Task: estimate the r²SCAN+rVV10 result for Cl-covered Pt(110) at a coverage of 6.9 Cl atoms/nm², starting from the clean surface (cell area 0.87 nm²) (remark: its electronic state is in doubt; r2SCAN+rVV10's magnetism here may be an artefact; this method missed its lab check on level shifts).
Answer: work function 6.34 eV and change in work function from the unmodified surface 1.00 eV

Task: estimate the rev-vdW-DF2 on r²SCAN+rVV10 geometries result for the reaction Al-O + CH3OH → Al-OCH3 + H-O of one molecule with one Al-O bond in glassy Al2O3 (for one 2.08 Å Al–O bond chosen for its low-energy transition state, attacked Al coordinated by 5 O, leaving O by 3 Al, Al–O–Al angles 88° and 125° to that bond) (remark: barely checked against measurements; a learned potential made the glass; other bonds change too; probably about 0.2 eV too low, to judge by coupled cluster on molecules; the search is unsure in glasses with a metal; the attacked bond doesn't fully break; a higher saddle may lie on the way).
Answer: ΔE‡ (relative to the separated gas molecule and glass) 1.40 eV

Q: What does LAK on r²SCAN geometries give for an H atom (of a hydroxyl; nearest O at 0.973 and 2.37 Å; its O has Ga at 2.08 Å (which has 5 O), Zn at 2.11 Å (4 O), In at 2.19 Å (5 O)) at an O vacancy holding two H (charge +2; as one H on metal and a hydroxyl; the missing O was bonded to 2 In and 1 Ga; nearest metals Ga at 1.8 Å, In at 2.1 Å, In at 3.0 Å, Ga at 3.7 Å and Ga at 3.7 Å) in non-crystalline InGaZnO4 (remark: such values missed their lab check, which had only other elements; a learned potential made the glass)?
A: The nuclear quadrupole coupling constant C_Q of ²H is 0.278 MHz and the EFG asymmetry parameter η is 0.06.

Task: estimate the r²SCAN result for a C dangling bond (backed by three Si) near the interface of SiO2 on the polar faces of 4H-SiC (model 4) (0.8 Å into the 4H-SiC from interface 2, the C face, (000-1), of 4H-SiC against SiO2, total charge 0, reaction: C• + H2 → C-H + H) (remark: one path at one site in one model; only H's modes are counted; the same calculation in HSE06 missed its lab check).
Answer: ZPE correction to the forward barrier (H) -0.127 eV, ZPE(TS) − ZPE(initial state), D isotope -0.090 eV, ZPE correction to the reverse activation energy (H) -0.075 eV, ΔE_ZPE,rev (D) -0.053 eV, ΔE_ZPE (reaction, H) -0.051 eV and change in reaction energy due to zero-point energy, deuterated -0.036 eV

Task: estimate the HSE06 on r²SCAN geometries result for a Zn atom (bonded to 4 O at 1.91 to 2.00 Å) (the higher in coupling of 2 such) in amorphous mixed oxide of indium, gallium and zinc in the atomic proportions 3:1:2 (quenched structure 1, no defects) (remark: such values missed their lab check; a learned potential made the glass).
Answer: C_Q(⁶⁷Zn) 20.9 MHz

Task: estimate the r²SCAN on r²SCAN+rVV10 geometries result for reacted Cl2 (split into 2 × Cl (on Si)) on 2×1-reconstructed Si(100) slab with both atoms of every dimer singly H-terminated (coverage 0.85 × 10¹⁴ cm⁻²) (remark: other products may be lower).
Answer: vacuum-level shift upon adsorption (vs. the adsorbate-free surface) 0.34 eV

Q: What does r²SCAN-D4//ωB97X-D3(BJ) give for gaseous TiF(OH)⁻ (doublet, anion of: fluoro(hydroxo)titanium)?
A: The electronic energy of the quartet relative to the doublet is 0.14 eV.

Q: What does RPBE + Boltzmann transport give for B19 IrW (Pmma) (remark: the same calculation in r2SCAN missed its lab check)?
A: The ρph along the a axis at 295 K is 11.9 μΩ-cm, the b-axis phonon-limited resistivity at 295 K is 11.7 μΩ-cm, the ρph along the c axis at 295 K is 12.2 μΩ-cm and the ρph,avg at 295 K (average over directions) is 11.9 μΩ-cm.